Computed values

| Crystal | Space group | Method | Remark | Result |
|---|---|---|---|---|
| Sr₂Y₂CuAgSe₆ | Amm2 | PBEsol | - | direction-averaged hole mass mh (harmonic mean) 0.397 m₀ |
| Mg₂Cd₃S₂Te₃ | Imm2 | HLE17 | - | direction-averaged hole mass mh (harmonic mean) 0.657 m₀ |
| SrCa₄Bi₂O₂ | Pmm2 | mBEEF | - | direction-averaged hole mass mh (harmonic mean) 0.225 m₀; E_mix (ref. Sr₅Bi₂O₂ and Ca₅Bi₂O₂, both P4/mmm) 9.532 meV/atom |
| Mg3BeP2O | P4/mmm | r2SCAN | doubtful: the gap is so narrow that the bands may be inverted | direction-averaged hole mass mh (harmonic mean) 0.498 m₀ |
| InAsO₄ | Cmcm | PBEsol | - | direction-averaged hole mass mh (harmonic mean) 1.665 m₀; arithmetic mean of the Voigt and Reuss shear moduli 40.88 GPa; isotropic Young's modulus in the Voigt–Reuss–Hill (VRH) scheme 104.3 GPa; νH 0.275; polycrystalline longitudinal sound velocity 4.966 km s⁻¹ |
| CsAu2Cl2I | P21/m | AM05 | doubtful | direction-averaged hole mass mh (harmonic mean) 1.649 m₀ |
| In2GaAl2Sb5 | Imm2 | SCAN+rVV10 | - | direction-averaged hole mass mh (harmonic mean) 0.080 m₀ |
| LiTa₂NbO₈ | Cm | optB86b-vdW | doubtful | direction-averaged hole mass mh (harmonic mean) 3.811 m₀ |
| ZnC₂N₂S₂ | C2/m | vdW-DF-C09 | doubtful | direction-averaged hole mass mh (harmonic mean) 1.044 m₀ |
| LaBrI₂ | Cmcm | rVV10 | - | direction-averaged hole mass mh (harmonic mean) 0.679 m₀; arithmetic mean of the Voigt and Reuss shear moduli 9.94 GPa; isotropic Young's modulus in the Voigt–Reuss–Hill (VRH) scheme 25.95 GPa; νH 0.305 |
| BaGe₂F₆ | Immm | optB88-vdW | - | direction-averaged hole mass mh (harmonic mean) 2.041 m₀ |
| LiGaS₂ | I4̄2d | PBEsol | - | direction-averaged hole mass mh (harmonic mean) 0.582 m₀; arithmetic mean of the Voigt and Reuss shear moduli 21.60 GPa; isotropic Young's modulus in the Voigt–Reuss–Hill (VRH) scheme 56.19 GPa; single-crystal elastic constant C11 66.18 GPa; single-crystal elastic constant C12 30.61 GPa; single-crystal elastic constant C13 41.49 GPa |
| MgGeAsP | I2₁2₁2₁ | r2SCAN-L | - | direction-averaged hole mass mh (harmonic mean) 0.264 m₀; E_mix (ref. MgGeP₂ and MgGeAs₂, both I4̄2d) 4.481 meV/atom |
| Rb3KH4 | Cmmm | HSE06 | doubtful | direction-averaged hole mass mh (harmonic mean) 1.002 m₀ |
| Ba₂ScAsO₆ | Fm3̄m | PBEsol | doubtful | direction-averaged hole mass mh (harmonic mean) 1.236 m₀ |
| HfRhP | F4̄3m | PBEsol | - | direction-averaged hole mass mh (harmonic mean) 0.319 m₀; arithmetic mean of the Voigt and Reuss shear moduli 59.37 GPa; isotropic Young's modulus in the Voigt–Reuss–Hill (VRH) scheme 160.5 GPa; single-crystal elastic constant C11 234.4 GPa; single-crystal elastic constant C12 152.7 GPa |
| GaAlB₂N₄ | Amm2 | mBJ | - | direction-averaged hole mass mh (harmonic mean) 0.722 m₀ |
| Ga₄BP₅ | I4̄ | r2SCAN | - | direction-averaged hole mass mh (harmonic mean) 0.248 m₀ |
| Pb3Zn2Se2Te3 | Cm | PBEsol | doubtful: the gap is so narrow that the bands may be inverted | direction-averaged hole mass mh (harmonic mean) 0.606 m₀ |
| Cs₂SrMnBr₆ | Fm3̄m | r2SCAN+rVV10 | - | direction-averaged hole mass mh (harmonic mean) 0.959 m₀; maximum local spin moment 4.590 Bohr magnetons |
| CaGeIn₄O₈ | R3m | TM | - | direction-averaged hole mass mh (harmonic mean) 2.323 m₀ |
| W₃MoSO₇ | Pm | rVV10 | - | direction-averaged hole mass mh (harmonic mean) 0.565 m₀; arithmetic mean of the Voigt and Reuss shear moduli 51.47 GPa; isotropic Young's modulus in the Voigt–Reuss–Hill (VRH) scheme 130.9 GPa; max. Γ phonon freq. (computed cell) 683.1 cm-1; E_mix (ref. W₃MoS₈ and W₃MoO₈, both Pmm2) 29.99 meV/atom; νH 0.271 |
| Al₄As₃Sb | R3m | r2SCAN | - | direction-averaged hole mass mh (harmonic mean) 0.279 m₀ |
| VCoGe | F4̄3m | PBEsol | doubtful | direction-averaged hole mass mh (harmonic mean) 1.428 m₀ |